Within PBEsol, half-Heusler PtSnTi in F-43m, #216 is found to have a min. optical phonon freq. at Γ (imag. as negative) of 184.1 cm-1, a Tr(κ_L)/3 at 300 K of 18.80 W/(m·K) and a mean phonon thermal conductivity κ_ph at 300 K, excluding phonon-isotope scattering of 19.35 W/(m·K). Tl2CdCl4 in I4/mmm was studied in PET-OMat-S (machine-learned potential), where its min. optical phonon freq. at Γ (imag. as negative) equals -29.62 cm-1.